r²SCAN predicts that Ti3Co2Pd2As4 (Pm) has an average Bader volume per Ti atom of 10.3 Å^3, an average Bader volume per Co atom of 12.2 Å^3, an average Bader volume per Pd atom of 17.9 Å^3 and an average Bader volume per As atom of 19.8 Å^3.
r2SCAN+rVV10 predicts that C$_{15}$H$_{19}$NO$_2$S (P$\bar{1}$) has a formation enthalpy of -0.09 eV per atom.
r²SCAN predicts that Sc$_2$NbRu$_5$Si$_2$ (P4/mbm) has a shear modulus of elasticity of 106 GPa, an elastic modulus of 273 GPa, a Poisson's ratio ν of 0.28, a mass per unit volume of 8.10 g cm⁻³, a bulk modulus B of 211 GPa and an A^U of 0.10.
r2SCAN+rVV10 gives Tl$_4$PbSe$_3$ (I4/mcm) a mean Bader charge on thallium atoms of 0.45 e, a mean Bader charge on lead atoms of 0.90 e and a mean Bader charge on selenium atoms of -0.90 e.
r2SCAN+U gives K$_2$TlNp$_2$O$_7$ (P$\bar{1}$) a largest sphere-integrated spin magnetic moment of 1.65 μ_B.
r²SCAN predicts that RuAl$_5$ (P$\bar{6}$2m) has an electric field gradient V$_{zz}$ at Ru of -0.44 ×10²¹ V/m², a Ru-site field-gradient asymmetry parameter of 0.00, a magnitude of the Ru quadrupole coupling constant of 4.89 MHz and a highest NQR transition frequency for Ru of 1.47 MHz.
HSE predicts that C$_{14}$H$_{10}$O$_6$S (P2$_1$/m) has a calculated min. direct gap of 4.01 eV and a calculated band gap including spin-orbit coupling of 3.87 eV.
r²SCAN predicts that Sr$_3$AuSn$_3$ (C2/m) has a first-neighbor distance r(Au–Sn) of 2.83 Å, a smallest tin–tin separation d$_{min}$ of 2.93 Å and a first-neighbor distance r(Sr–Sn) of 3.37 Å.